MACE-MPA-0 (machine-learned potential) run on CuNa5O2Te (space group #123) (remark: without LO-TO splitting) finished: highest zone-center phonon = 607 cm-1
PET-OMat-S (machine-learned potential) run on Co3PtB2 (space group #42) (remark: without LO-TO splitting) finished: highest zone-center phonon = 509 cm-1
HISS run on PbIn2C (space group #194) (remark: without LO-TO splitting) finished: highest zone-center phonon = 377 cm-1
MACE-MPA-0 (machine-learned potential) run on Bi3Mg4K (space group #166) (remark: without LO-TO splitting) finished: highest zone-center phonon = 245 cm-1
MACE-MPA-0 (machine-learned potential) run on SnFe2La (space group #194) (remark: without LO-TO splitting) finished: highest zone-center phonon = 225 cm-1
AM05 run on HgLi8 (space group #139) (remark: without LO-TO splitting) finished: highest zone-center phonon = 359 cm-1
PET-OMAD-S (machine-learned potential) run on Mg5S2SeTe2 (space group Cm) (remark: without LO-TO splitting) finished: highest zone-center phonon = 338 cm-1
rev-vdW-DF2 run on TiSe5 (space group #63) (remark: without LO-TO splitting) finished: highest zone-center phonon = 335 cm-1
DFT (r2SCAN) run on Al2CoNi2FeMn2 (space group #115) (remark: without LO-TO splitting) finished: highest zone-center phonon = 362 cm-1
PET-OMAD-S (machine-learned potential) run on PbAlTi6 (space group #187) (remark: without LO-TO splitting) finished: highest zone-center phonon = 289 cm-1
MACE-MPA-0 (machine-learned potential) run on ZnHg2Mg3Te6 (space group #8) (remark: without LO-TO splitting) finished: highest zone-center phonon = 246 cm-1
EAM (force field) run on Al3NiW2 (space group #166) (remark: doubtful: it relaxed to a cell whose proportions differ from the given one's by over 8%; without LO-TO splitting) finished: highest zone-center phonon = 467 cm-1